With GGA-PBEsol, we obtain for the band of the bend of OH bonded to two Hf (mixed with the bend of CH bonded to two C and Ru; the 2nd highest in wavenumber of 4 such; one mode per cell) at the reacting site after the step O-H* + RuCp2 → O-Ru(C5H5)* + CpH on hydroxylated monoclinic HfO2(-111), with 2.3 terminal OH and 2.3 bridging OH per nm² (1.3 nm² cell) (remark: not checked against measurements; the product may have lower forms; rough, from few k-points) an IR band intensity per simulation cell (sum over both field directions parallel to the surface) of 77 km/mol.
Calculations on an O vacancy with 2 N in place of 2 O beside it near the interface of amorphous HfO2 on amorphous InGa3Zn2O8 (0.7 Å into the amorphous InGa3Zn2O8 from interface 1) with HISS (remark: one site in one model; shallow levels aren't counted; involves a charge at which two N have bonded as N2 or its anion; the defect moves or rebonds away from this site; a nearby site is lower; a lower state of another sort isn't counted; includes a wider rearrangement of the stack; a more oxidized form may be more stable) yield an equilibrium charge state for EF = E_VBM of a-InGa3Zn2O8 of 6 e.
Calculations on Bi on Y's site in cubic Y2O3 (Ia-3) (in its lowest form at each charge) with HSE06 hybrid DFT (remark: not checked against measurements) yield a change in charged-state formation energy at EF = VBM, q = +2, hydrostatic ΔV/V = -1.5% of -36 meV, a change in charged-state formation energy at EF = VBM, q = +2, hydrostatic ΔV/V = +1.5% of 31 meV, a strain-induced change in formation energy of the defect in charge state +2 with the Fermi level at the valence band maximum, most favourable orientation, (001) biaxial strain of -2% of 14 meV, a strain-induced change in formation energy of the defect in charge state +2 with the Fermi level at the valence band maximum, most favourable orientation, (001) biaxial strain of +2% of 152 meV, a change in defect formation energy at -1% strain under uniaxial stress along [110] for charge state +2, most favorable orientation, Fermi level at the VBM of -9 meV and a change in defect formation energy at +1% strain under uniaxial stress along [110] for charge state +2, most favorable orientation, Fermi level at the VBM of 15 meV.
Calculations on the reaction Zr(CH3)2Cp2* + H* → Zr(CH3)Cp2* + CH4* on Al-terminated D023-ZrAl3(110) with RPBE//rev-vdW-DF2 (remark: the barrier may be far too high, as the path may not begin at the reactant's lowest pose) yield an activation energy relative to the separately adsorbed reactants of 1.12 eV.
With r2SCAN on r2SCAN+rVV10 geometries, we obtain for a P atom (in Cl2P; bonded to 2 Cl, and to Si of the surface) of reacted PCl3 (split into Cl2P (on Si) and Cl (on Si)) on Si(100)-(2×1) slab with one OH at the same end of every dimer in a row and one H at the opposite end (coverage 0.85 per nm²) (remark: the surface is metastable, as it has a lower form; other products may be lower; less sure, as electrons probably drifted into a level that the hole pulls down) a Bader charge on P in the core-hole state, including the charge of the hole of 0.26 e and an adsorbate's uptake of Bader electrons in response to core ionisation (overstates the charge transfer) of 0.47.
Calculations on [Sc(C6H5O2)(H2O)6]2+ in water (pentagonal bipyramidal, singlet, ligand bound by 1 phenolic O, protonated at phenolic O; ligand, in any protonation state: catecholate) with B3LYP-D4/C-PCM with no outer waters yield a highest harmonic frequency of 3835 cm^-1.
With r2SCAN meta-GGA, we obtain for a Zn atom (bonded to 4 O; 3.49 Å from the defect) at an O vacancy (charge 0; the missing O was bonded to 1 Ga and 3 Zn; nearest metals Zn at 1.6 Å, Zn at 1.7 Å, Ga at 1.8 Å, Zn at 2.3 Å and Zn at 3.5 Å) in amorphous Ga-Zn oxide (Ga:Zn = 1:2) (remark: such values missed their lab check; a learned potential made the glass) a ⁶⁷Zn quadrupole coupling C_Q (eQV_zz/h) of -21.8 MHz and a η (EFG) of 0.73.
Calculations on the reactant complex (RC) for the ligand-exchange reaction MoF5 + SiH(CH3)3 → MoHF4 + SiF(CH3)3 in the gas phase (doublet) with ωB97X-D3(BJ) yield a Si–F distance (bond formed in the reaction) of 3.20 Å and a Mayer bond order (MBO) of the Si–F bond created during the reaction of 0.00.